Calculated properties

Pt3LuB [P4mm], (001) face
functional: RPBE
RPBE adsorption energy of H: -0.04 eV
CH3 adsorption energy (RPBE): 0.91 eV
RPBE adsorption energy difference ΔE_H − ΔE_CH3: -0.95 eV

RhTbSb [Pnma], (101) face
functional: RPBE
RPBE adsorption energy of H: -0.43 eV
CH3 adsorption energy (RPBE): 0.63 eV
RPBE adsorption energy difference ΔE_H − ΔE_CH3: -1.07 eV